Simulation summary

At the MACE-MPA-0 (machine-learned potential) level, tetragonal V2Fe2PtNi3 in I4mm, no. 107 shows a volume of 12 Å^3/atom.

At the GGA-PBEsol level, monoclinic Al5P3As2(100) in C2, no. 5 (17.6 Å slab) shows an ionization potential (IP) of 5.1 eV.

At the HSEsol level, a sheet of PtS2 in R-3m (1 layer) shows a calculated minimum direct energy gap of 2.831 eV.

According to HSE, the (001) surface of CuSnSbSe3 in P21/m (8.7 Å film) has an ionization potential (IP) of 4.8 eV.